DFT results

| compound | symmetry | system | functional | result |
|---|---|---|---|---|
| Zr3Pt3Sb4 | I-43d, no. 220 | - | r2SCAN | bulk modulus B 136 GPa |
| Y3Ge7 | C2/m, no. 12 | - | r2SCAN | total DOS at the Fermi energy 0.266 per eV per atom |
| (130) ZrW2N4 surface | Pnnm, no. 58 | - | r2SCAN | workfunction 4.33 eV |
| Al3Ti8O16 | P-4m2, no. 115 | - | r2SCAN | volume per atom 10.7 Å³ per atom |
| LiNbIr6 | Fm-3m, no. 225 | - | r2SCAN | formation energy from the elements -0.28 eV/atom |
| (101) ordered Cs0.75K0.25Se surface | Immm, no. 71 | - | r2SCAN+rVV10 | specific surface energy 0.25 J/m² |
| MgZn2O3 | Cmc21 | - | r2SCAN | bulk modulus B 141 GPa |
| V6O7 | R-3, no. 148 | - | r2SCAN | volume per atom 10.0 Å³ per atom |
| Bi4CuSnIr7Te3Se8 | R3, no. 146 | temperature: 600, bands: hse06, doping: 19 | Boltzmann transport at a constant relaxation time (r2SCAN's bands fitted to HSE06's, with spin-orbit coupling) | n-type Seebeck coefficient S (10¹⁹ cm⁻³, 600 K, CRTA) -433 μV K⁻¹; electron conductivity effective mass at 600 K and a carrier concentration of 10¹⁹ cm⁻³ 0.94 m₀; Nv*K* (n-type, 10¹⁹ cm⁻³, 600 K) 1.9; maximum n-type power factor at 600 K (τ = 10 fs) 23.5 μW/(cm K²); best-axis power factor S²σ at optimal electron doping at 600 K for a relaxation time of 10 fs 24.3 μW/(cm K²); ratio of the maximum n-type power factor along the best axis to the worst-axis power factor at the same carrier concentration and 600 K 1.1 |
| Ba2CeMnO6 | Fm-3m, no. 225 | - | r2SCAN | total magnetic moment per atom 0.00 μB/atom |
| ZrSnSi2Se6 | P-31c | - | r2SCAN+rVV10 | density 4.69 g cm⁻³; formation energy ΔEcp relative to the most competing phases 32 meV atom⁻¹; cohesion energy 4.29 eV/atom |
| Ca6PbN2Se | Fm-3m, no. 225 | temperature: 600, bands: hse06, carriers: holes, doping: 19 | phonons at Γ and the response to a field (r2SCAN+rVV10) | relative permittivity εr (static, AMSET input) 37.0; effective polar-optical-phonon (POP) energy 26 meV |
| Ba7Bi8O24 | R32, no. 155 | - | r2SCAN | formation energy from the elements -1.87 eV/atom |
| Y3AgCuAuTe6 | P3 | temperature: 900, bands: hse06, carriers: holes, doping: 19 | r2SCAN's bands fitted to HSE06's (with spin-orbit coupling) | HSE06+SOC band gap of the bands used 1.11 eV |
| CaLaAgSeS2 | R3m | - | r2SCAN | total magnetic moment per atom 0.00 μB/atom |
| RuCu7H6 | Fm-3m, no. 225 | spin-orbit: if heavy | linear response in r2SCAN | λ 0.68 |